{"formula": "W3Si5C8", "sg": "Cm, No. 8", "case": "gallium replacing silicon (site 5 of 5), on 1 of 10 sublattice sites", "xc": "HSE12s", "DOS within ~0.4 eV of EF [states/eV per atom]": 0.128}
{"formula": "La2Ni4GeP3", "sg": "Cmm2", "case": "Sb substituting for P (site 3 of 3), 1 in 9", "xc": "DFT-PBEsol", "DOS within ~0.4 eV of EF [states/eV per atom]": 0.486}
{"formula": "Al3NiSc3Si2", "case": "film with its surfaces parallel to the (10-10) planes, thickness t ≈ 11 Å (ordered-cell indices)", "xc": "mBEEF", "DOS within ~0.2 eV of EF [states/eV per atom]": 0.305}
{"formula": "(010)-oriented GaAg2S3 surface", "sg": "Cc, No. 9", "case": "film thickness 12.0 Å", "xc": "HISS", "remark": "doubtful: it includes the strain energy of another functional's geometry", "surface energy [J m⁻²]": 0.48}
{"formula": "Au3SbBi2", "case": "(100) film, about 14 Å thick ({11-20} on the underlying hexagonal axes), with Pb for the outermost Bi", "xc": "DFT-PBEsol", "average nearest-neighbor distance ⟨dNN⟩ [Å]": 2.835, "distance between the outermost atomic planes [Å]": 11.32, "distance from a substituted site to the nearest host atom in the film [Å]": 2.958}
{"formula": "Ni4CuAl3", "sg": "P4/mmm", "case": "(110) surface, 8.1 Å film", "xc": "DFT (LDA)", "remark": "doubtful: it includes the strain energy of another functional's geometry", "surface energy [J m⁻²]": 2.04}
{"formula": "gamma-Nb5Si3", "case": "bismuth replacing silicon, on 1 of 12 sublattice sites", "xc": "DFT-r2SCAN", "energy of substitution [eV]": 2.87}
{"formula": "Ba2CuZn", "sg": "Amm2", "case": "(110) surface, 9.8 Å film", "xc": "DFT-PBEsol", "E_vac − EF [eV]": 2.49}
{"formula": "PtSnZrSe3Te3", "sg": "Cm, No. 8", "xc": "rVV10", "DOS within ~0.4 eV of EF [states/eV per atom]": 0.303, "formation energy referenced to the P3m1 phases of ZrPt2Se3Te3 and ZrSn2Se3Te3 [meV atom⁻¹]": -5.663}
{"formula": "Al2Cu2NbTa", "sg": "Amm2, No. 38", "case": "neutral antisite niobium on the aluminum sublattice (next to 2 Al, 4 Cu, 3 Nb and 3 Ta), 36-atom host supercell, chemical potentials taken from the elemental phases", "xc": "MACE-MPA-0 (machine-learned potential)", "energy of formation [eV]": 1.44}
{"formula": "Pt8Ti", "sg": "I4/mmm, No. 139", "case": "gold replacing titanium, 20% Au doping", "xc": "TM", "DOS within ~0.4 eV of EF [states/eV per atom]": 0.956}
{"formula": "(010)-oriented Ga3InP2As2 surface", "sg": "Cm, No. 8", "case": "film thickness 6.0 Å", "xc": "DFT-PBEsol", "conduction band minimum below the vacuum level [eV]": 4.86}
{"formula": "(101)-oriented RhIr2 surface", "sg": "I4/mmm, No. 139", "case": "film thickness 10.5 Å", "xc": "vdW-DF3-opt2", "E_vac − EF [eV]": 5.31}
{"formula": "Cu4IrTa", "sg": "F-43m, No. 216", "case": "neutral antisite tantalum on the iridium sublattice, calculated in a cell of 24 atoms", "xc": "DFT-HSE06", "DOS within ~0.4 eV of EF [states/eV per atom]": 0.476}
{"formula": "CoHgC4N4Se4", "sg": "I-4, No. 82", "xc": "DFT-PBEsol", "max. atomic spin moment ms [μ_B]": 2.250}
{"formula": "VMoNb2S8", "sg": "Imm2, No. 44", "xc": "rVV10", "DOS within ~0.4 eV of EF [states/eV per atom]": 0.645}